{"formula": "rupture of the Si–O linkage of Si(OSiH₃)F₂-OSiH₃ (a molecular model of SiO₂) on attack by HF together with CH3COOH in water", "case": "associative reaction path, 1 M etchant as a preformed complex, 3 added explicit waters", "xc": "ωB97M-V/C-PCM//B3LYP-D4", "remark": "this method missed its lab check", "overall free-energy barrier ΔG‡ (25 °C, largest climb from the reactants or any earlier minimum) [kJ/mol]": 56.1, "log₁₀(k_TST/s⁻¹) per bond (25 °C, [preassociated etchant] = 1 M)": 3.0}
{"formula": "wet-etch step in which HF in water breaks the Si-Ge bond of the SiGe cluster model Si(GeH₃)₃-GeH₃", "case": "3 additional explicit H₂O, etchant at 1 mol L⁻¹, associative reaction path", "xc": "r2SCAN-D4/SMD//B3LYP-D4", "remark": "this method missed its lab check; rough, as its top isn't a saddle; ωB97M-V's barriers for Ge and SiGe are far above those from measured etch rates", "overall free-energy barrier ΔG‡ (25 °C, largest climb from the reactants or any earlier minimum) [kJ/mol]": 125.3, "base-10 logarithm of the per-bond Eyring rate in s⁻¹ at 25 °C and an etchant concentration of 1 mol L⁻¹": -9.2}
{"formula": "wet-etch step in which H₃PO₄ in water breaks the Si-O bond of the SiO₂ cluster model Si(OH)₂F-OSiH₃", "case": "explicit solvation by 3 further H2O, 1 mol dm⁻³ etchant, associative mechanism as an alternative to the lowest route found", "xc": "LC-ωPBE-D3(BJ)/SMD//B3LYP-D4", "remark": "this method missed its lab check", "overall free-energy barrier ΔG‡ (25 °C, largest climb from the reactants or any earlier minimum) [kJ/mol]": 69.7}
{"formula": "the aqueous cleavage of the Ge-Ge bond of Ge(GeH3)F2-GeH3 (a cluster model of germanium) by OH⁻", "case": "3 further explicit waters, etchant at 1 mol/L, associative path", "xc": "LC-ωPBE-D3(BJ)/SMD//B3LYP-D4", "remark": "this method missed its lab check; ωB97M-V's barriers for Ge and SiGe are far above those from measured etch rates", "overall free-energy barrier ΔG‡ (25 °C, largest climb from the reactants or any earlier minimum) [kJ/mol]": 112.3, "base-10 logarithm of the per-bond Eyring rate in s⁻¹ at 25 °C and an etchant concentration of 1 mol L⁻¹": -6.9}
{"formula": "Ga–O bond cleavage in Ga(OH)₂(H₂O)-OGa(OH)₂(H₂O) (a cluster model of Ga₂O₃) by HF₂⁻ in aqueous solution", "case": "3 additional explicit H₂O, etchant at 1 mol L⁻¹, path starting with binding of the new group at the metal center", "xc": "ωB97M-V/SMD//B3LYP-D4", "remark": "this method missed its lab check; rough, as its top isn't a saddle; the metal has fewer neighbors than in many solids, so may react far more easily than its film; the metal may hold too few waters; ωB97M-V's barriers on metals are below measured ones; forms with a further bridge, which can be much lower, were left out", "overall free-energy barrier ΔG‡ (25 °C, largest climb from the reactants or any earlier minimum) [kJ/mol]": 21.5, "base-10 logarithm of the per-bond Eyring rate in s⁻¹ at 25 °C and an etchant concentration of 1 mol L⁻¹": 9.0}
{"formula": "HF-induced Si–Si bond scission in the silicon model cluster Si(OH)₂F–SiH₃ in the aqueous phase", "case": "3 additional explicit H₂O, etchant at 1 mol L⁻¹, associative reaction path", "xc": "r2SCAN-D4/SMD//B3LYP-D4", "remark": "this method missed its lab check", "overall free-energy barrier ΔG‡ (25 °C, largest climb from the reactants or any earlier minimum) [kJ/mol]": 76.5, "base-10 logarithm of the per-bond Eyring rate in s⁻¹ at 25 °C and an etchant concentration of 1 mol L⁻¹": -0.6}
{"formula": "the aqueous cleavage of the Si-H bond of Si(SiH3)(OH)2-H (a cluster model of silicon) by F⁻", "case": "3 further explicit waters, etchant at 1 mol/L, an alternative to the lowest path found, associative path", "xc": "PBE0-D3(BJ)/SMD//B3LYP-D4", "remark": "this method missed its lab check", "overall free-energy barrier ΔG‡ (25 °C, largest climb from the reactants or any earlier minimum) [kJ/mol]": 60.9}
{"formula": "HF-induced Si–Si bond scission in the silicon model cluster Si(SiH₃)₂F–SiH₃ in the aqueous phase", "case": "3 additional explicit H₂O, etchant at 1 mol L⁻¹, associative reaction path", "xc": "ωB97M-V/SMD//B3LYP-D4", "remark": "this method missed its lab check; the vibrations don't confirm a saddle", "overall free-energy barrier ΔG‡ (25 °C, largest climb from the reactants or any earlier minimum) [kJ/mol]": 89.9, "base-10 logarithm of the per-bond Eyring rate in s⁻¹ at 25 °C and an etchant concentration of 1 mol L⁻¹": -3.0, "decimal logarithm of the second-order Eyring rate coefficient per bond in dm³ mol⁻¹ s⁻¹ at 25 °C and infinite dilution": -3.0}